Calculated properties

We ran r²SCAN on the Mg interstitial in indium aluminum arsenide (InAl3As4) (No. 215) (chemically ordered alloy) (remark: the guest may have taken a host atom's site) and found that its shortest Mg–As separation, defect charge 0 is 2.44 angstrom.